Simulation summary

Within r²SCAN+U, Ca4Fe9O17 (P1) (remark: the magnetic order is undecided) is found to have a site magnetic moment (max.) of 3.98 Bohr magnetons, a volume magnetization μ_0M of 0.00 T and an E(lowest non-FM order) − E(FM) of -96 meV per magnetic atom. Experiment gives Mn0.5Cr0.5O2 (alloy, orthorhombically distorted rutile, CaCl2 type, Pnnm) a saturation moment per atom of 0.107 μB. Within r²SCAN+U, orthorhombic manganese(II) chromate (Cmcm) is found to have a site magnetic moment (max.) of 4.06 Bohr magnetons, a volume magnetization μ_0M of 0.77 T and an E(lowest non-FM order) − E(FM) of 2 meV per magnetic atom. Within r2SCAN, cubic CuCoMn4S8 (F-43m) is found to have a site magnetic moment (max.) of 3.62 Bohr magnetons, a volume magnetization μ_0M of 0.58 T and a Fermi-level spin polarization magnitude of 100 %. tetragonal Sr5Mn5O13 (P4/m) was studied in r2SCAN, where its site magnetic moment (max.) equals 3.09 Bohr magnetons, its volume magnetization μ_0M equals 0.00 T and its E(lowest non-FM order) − E(FM) equals -36 meV per magnetic atom. monoclinic cupric metaphosphate (C2/c) was studied in r2SCAN (remark: the magnetic order is undecided), where its site magnetic moment (max.) equals 0.75 Bohr magnetons, its volume magnetization μ_0M equals 0.00 T and its E(lowest non-FM order) − E(FM) equals 0.0 meV per magnetic atom. orthorhombic CaMnSnO4 (Imma) was studied in r²SCAN+U, where its site magnetic moment (max.) equals 4.09 Bohr magnetons, its volume magnetization μ_0M equals 0.00 T and its E(lowest non-FM order) − E(FM) equals -8 meV per magnetic atom. orthorhombic TaFeGe (Pnma) was studied in r2SCAN, where its site magnetic moment (max.) equals 2.51 Bohr magnetons, its volume magnetization μ_0M equals 0.00 T, its Fermi-level spin polarization magnitude equals 0.00 % and its E(lowest non-FM order) − E(FM) equals -43 meV per magnetic atom. triclinic NiV3O8 (P1) was studied in r²SCAN+U (remark: the magnetic order is undecided), where its site magnetic moment (max.) equals 1.66 Bohr magnetons, its volume magnetization μ_0M equals 0.26 T and its E(lowest non-FM order) − E(FM) equals 0.0 meV per magnetic atom. When Fe0.625Ni0.375 (alloy) is measured, the saturation moment per atom is 1.914 μB (2 K, mean moment, mainly fcc). Within r2SCAN, Fe5Ni3 (Cmmm) is found to have a site magnetic moment (max.) of 3.01 Bohr magnetons, a volume magnetization μ_0M of 2.10 T, a Fermi-level spin polarization magnitude of 58 % and an E(lowest non-FM order) − E(FM) of 139 meV per magnetic atom. monoclinic MnPdO4 (P2/m) was studied in r2SCAN, where its site magnetic moment (max.) equals 2.41 Bohr magnetons, its volume magnetization μ_0M equals 0.00 T and its E(lowest non-FM order) − E(FM) equals -18.7 meV per magnetic atom. LiVF5 (C2/c) was studied in r²SCAN+U (remark: the magnetic order is undecided), where its site magnetic moment (max.) equals 0.77 Bohr magnetons, its volume magnetization μ_0M equals 0.14 T and its E(lowest non-FM order) − E(FM) equals 0.0 meV per magnetic atom. Within r²SCAN+U, ScCr2SbO8 (Cm) is found to have a site magnetic moment (max.) of 1.50 Bohr magnetons, a volume magnetization μ_0M of 0.00 T and an E(lowest non-FM order) − E(FM) of -11 meV per magnetic atom. Within r²SCAN+rVV10, tetragonal NdScGe (I4/mmm) (remark: 4f moments left out) is found to have a site magnetic moment (max.) of 0.25 Bohr magnetons, a volume magnetization μ_0M of 0.16 T, a Fermi-level spin polarization magnitude of 47 % and an E(lowest non-FM order) − E(FM) of 15 meV per magnetic atom. Within r2SCAN, Gd2Fe17C3 (R-3m) is found to have a site magnetic moment (max.) of 7.07 Bohr magnetons, a volume magnetization μ_0M of 1.17 T, a Fermi-level spin polarization magnitude of 28 % and an E(lowest non-FM order) − E(FM) of -30 meV per magnetic atom. triclinic CaV3O8 (P-1) was studied in r²SCAN+U, where its site magnetic moment (max.) equals 0.66 Bohr magnetons, its volume magnetization μ_0M equals 0.00 T and its E(lowest non-FM order) − E(FM) equals -4 meV per magnetic atom. orthorhombic MnNiGe (Pnma) was studied in r2SCAN, where its site magnetic moment (max.) equals 3.53 Bohr magnetons, its volume magnetization μ_0M equals 0.98 T, its Fermi-level spin polarization magnitude equals 3 % and its E(lowest non-FM order) − E(FM) equals 6 meV per magnetic atom. Within r2SCAN, monoclinic Fe4Ge3As (Pm) is found to have a site magnetic moment (max.) of 2.22 Bohr magnetons, a volume magnetization μ_0M of 0.00 T, a Fermi-level spin polarization magnitude of 0.00 % and an E(lowest non-FM order) − E(FM) of -21 meV per magnetic atom. Within r2SCAN, hexagonal Hf2Mn3Si (P63/mmc) (remark: the magnetic order is undecided) is found to have a site magnetic moment (max.) of 2.68 Bohr magnetons, a volume magnetization μ_0M of 0.19 T, a Fermi-level spin polarization magnitude of 2 % and an E(lowest non-FM order) − E(FM) of -58 meV per magnetic atom. trigonal CsBiMnCl6 (P312) was studied in r²SCAN+U+rVV10 (remark: the magnetic order is undecided), where its site magnetic moment (max.) equals 4.50 Bohr magnetons, its volume magnetization μ_0M equals 0.19 T and its E(lowest non-FM order) − E(FM) equals 0.0 meV per magnetic atom. Within r2SCAN, monoclinic Fe2Pd5 (C2/c) is found to have a site magnetic moment (max.) of 3.48 Bohr magnetons, a volume magnetization μ_0M of 0.96 T, a Fermi-level spin polarization magnitude of 66 % and an E(lowest non-FM order) − E(FM) of 46 meV per magnetic atom. Within r2SCAN, orthorhombic gadolinium ditelluride (Immm) (remark: the magnetic order is undecided) is found to have a site magnetic moment (max.) of 7.04 Bohr magnetons, a volume magnetization μ_0M of 0.00 T, a Fermi-level spin polarization magnitude of 0.00 % and an E(lowest non-FM order) − E(FM) of -2 meV per magnetic atom. cubic KOsO3 was studied in r2SCAN, where its site magnetic moment (max.) equals 0.98 Bohr magnetons and its volume magnetization μ_0M equals 0.00 T. Within r²SCAN+U, rhombohedral Li2CoTi3(PO4)6 (R3) (remark: the magnetic order is undecided) is found to have a site magnetic moment (max.) of 3.08 Bohr magnetons, a volume magnetization μ_0M of 0.13 T, a Fermi-level spin polarization magnitude of 84 % and an E(lowest non-FM order) − E(FM) of 2 meV per magnetic atom. Ba3NiO4 (R-3) was studied in HSE06 (remark: the magnetic order is undecided), where its site magnetic moment (max.) equals 1.49 Bohr magnetons, its volume magnetization μ_0M equals 0.16 T and its E(lowest non-FM order) − E(FM) equals 0.0 meV per magnetic atom. rhombohedral SrNi4O8 (R-3m) was studied in r²SCANh, where its site magnetic moment (max.) equals 1.69 Bohr magnetons, its volume magnetization μ_0M equals 0.00 T and its E(lowest non-FM order) − E(FM) equals -4 meV per magnetic atom. monoclinic Rb2PuSe3 (C2/m) was studied in r²SCAN+rVV10 (remark: the magnetic order is undecided), where its site magnetic moment (max.) equals 4.25 Bohr magnetons and its volume magnetization μ_0M equals 0.24 T. Li4V3OF11 (P1) was studied in r²SCAN+U (remark: the magnetic order is undecided), where its site magnetic moment (max.) equals 1.56 Bohr magnetons, its volume magnetization μ_0M equals 0.35 T and its E(lowest non-FM order) − E(FM) equals 0.0 meV per magnetic atom. Within r2SCAN, hexagonal Ba4Zn3Ga5 (P-6m2) (remark: the magnetic order is undecided) is found to have a site magnetic moment (max.) of 0.05 Bohr magnetons, a volume magnetization μ_0M of 0.02 T and a Fermi-level spin polarization magnitude of 38 %. triclinic MgMnF5 (P-1) was studied in r²SCAN+U, where its site magnetic moment (max.) equals 3.27 Bohr magnetons, its volume magnetization μ_0M equals 0.00 T and its E(lowest non-FM order) − E(FM) equals -11 meV per magnetic atom. Within r²SCAN+rVV10, Tb10In3Bi3 (P-62m) (remark: 4f moments left out; the magnetic order is undecided) is found to have a site magnetic moment (max.) of 0.08 Bohr magnetons, a volume magnetization μ_0M of 0.02 T, a Fermi-level spin polarization magnitude of 18 % and an E(lowest non-FM order) − E(FM) of 1 meV per magnetic atom. rhombohedral HoTi6Sn4 (R-3m) was studied in r²SCAN+rVV10 (remark: 4f moments left out), where its site magnetic moment (max.) equals 0.85 Bohr magnetons, its volume magnetization μ_0M equals 0.34 T, its Fermi-level spin polarization magnitude equals 44 % and its E(lowest non-FM order) − E(FM) equals 4 meV per magnetic atom. Within r²SCAN+rVV10, orthorhombic Sc4O (Cmce) (remark: the magnetic order is undecided) is found to have a site magnetic moment (max.) of 0.23 Bohr magnetons, a volume magnetization μ_0M of 0.31 T, a Fermi-level spin polarization magnitude of 50 % and an E(lowest non-FM order) − E(FM) of 3 meV per magnetic atom.